* Sr2Pd6Sn [C2/m]: DFT (PBEsol) electronic density of states near the Fermi level (within about 0.4 eV) 0.364 states/eV per atom, Voigt–Reuss–Hill shear modulus 34.62 GPa, E_VRH 93.37 GPa, Poisson's ratio (Voigt–Reuss–Hill average) 0.348, isotropic aggregate V_P 4.116 km s⁻¹, speed of sound (shear waves, polycrystal) 1.985 km s⁻¹
* tetragonal NbRh₅Si [P4/mmm], iridium atom occupying a rhodium lattice site (Ir_Rh) (11-fold site), 1 in 20: HISS electronic density of states near the Fermi level (within about 0.4 eV) 0.465 states/eV per atom
* chromium gallium carbide MAX phase [P6₃/mmc], tantalum atom occupying a gallium lattice site (Ta_Ga), 1 in 8: DFT (PBEsol) electronic density of states near the Fermi level (within about 0.4 eV) 0.841 states/eV per atom, net spin magnetic moment per cell 0.044 Bohr magnetons, max. atomic spin moment m_s 0.262 Bohr magnetons
* monoclinic ordered Hf₀.₃₇₅Zr₀.₅Ti₀.₁₂₅N [Cm], neutral hafnium-on-zirconium antisite defect (Hf_Zr) (site 1 of 4), 48-atom cell: r2SCAN meta-GGA electronic density of states near the Fermi level (within about 0.4 eV) 0.330 states/eV per atom
* tetragonal BaCu₂GaS₄ [I-42m], neutral interstitial carbon atom (Cᵢ), 32-atom cell: HISS electronic density of states near the Fermi level (within about 0.4 eV) 0.229 states/eV per atom
* tetragonal Si₆C₅Ge [P-4m2]: r2SCAN meta-GGA electronic density of states near the Fermi level (within about 0.4 eV) 0.114 states/eV per atom
* θ-tantalum nitride [P-6m2], hydrogen atom occupying a nitrogen lattice site (H_N), 25% H: r2SCAN+SOC electronic density of states near the Fermi level (within about 0.4 eV) 0.300 states/eV per atom
* cubic Pt₇Al [Fm-3m], gallium atom occupying an aluminum lattice site (Ga_Al), 1 in 4: r2SCAN meta-GGA electronic density of states near the Fermi level (within about 0.4 eV) 0.942 states/eV per atom
* orthorhombic TiNbW₂Al₁₂ [Pmmm], neutral tungsten-on-aluminum antisite defect (W_Al) (site 1 of 6), 32-atom cell: r2SCAN meta-GGA electronic density of states near the Fermi level (within about 0.4 eV) 0.316 states/eV per atom
* orthorhombic Au₇ZnIn₂Sb₂ [Fmmm]: r2SCAN meta-GGA electronic density of states near the Fermi level (within about 0.4 eV) 0.345 states/eV per atom
* Cu3Au-type VIr₃, arsenic atom occupying an iridium lattice site (As_Ir), 8.33% As: HSE06 hybrid DFT electronic density of states near the Fermi level (within about 0.4 eV) 0.375 states/eV per atom, spin polarisation of the electronic states near the Fermi level 32.29 %, net spin magnetic moment per cell 2.28 Bohr magnetons, max. atomic spin moment m_s 1.192 Bohr magnetons
* blue gold (AuIn₂): r2SCAN+D3(BJ) (remark: doubtful) electronic density of states near the Fermi level (within about 0.4 eV) 0.294 states/eV per atom
* tetragonal Ca₈As₅S [I-4]: SOGGA11 electronic density of states near the Fermi level (within about 0.4 eV) 0.505 states/eV per atom
* orthorhombic CoNiSi₄ [Pmmn], iron atom occupying a cobalt lattice site (Fe_Co), 1 in 4: r2SCAN meta-GGA electronic density of states near the Fermi level (within about 0.4 eV) 0.220 states/eV per atom
* TiSnTaSe6 [P3m1], In substituting for Sn, 1 in 4: HSE06+D3(BJ) electronic density of states near the Fermi level (within about 0.4 eV) 0.255 states/eV per atom
* CuNiAl4Ru4 [P4/m]: MS-PBEl electronic density of states near the Fermi level (within about 0.4 eV) 0.678 states/eV per atom, energy relative to the composition-weighted average of CuAl₂Ru₂ and NiAl₂Ru₂ in their P4/m forms 4.010 meV per atom